Within DFT-r2SCAN, Ga1 O3 Ru1 [P-3m1] is found to have a magnetisation of 0.00 T and a size of the spin polarisation at Fermi level of 0.00 %.
Within r2SCAN+U, F5 Fe3 O2 [P21/c] is found to have a magnetisation of 0.00 T and a lead of parallel spins over the best other order of -180 meV per magnetic atom.
Ga1 Gd1 O2 [P21] was studied in DFT-r2SCAN (remark: the magnetic order is undecided), where its magnetisation equals 0.00 T and its size of the spin polarisation at Fermi level equals 0.00 %.
Within r2SCAN+U+rVV10, Br2 Co2 O5 Sr3 [Cmce] is found to have a magnetisation of 0.00 T and a lead of parallel spins over the best other order of -291 meV per magnetic atom.